First-principles data

1. orthorhombic Ni$_2$Si (space group Pnma), randomly distributed substitutional Ni on Si sites, 6.2 per 100 lattice sites, or 19% of the Si sites: r²SCAN on PBEsol geometries rough share of the projected density of states at the Fermi level (on Si) 3 %, rough share of the projected density of states at the Fermi level (on Ni) 97 %